[DFT-r2SCAN] Mg5ZrAg4 (P4/mmm): compression modulus = 70 GPa
[DFT-r2SCAN] tetragonal Ge3 Sr1 Zn4 (P4/mmm): compression modulus = 67 GPa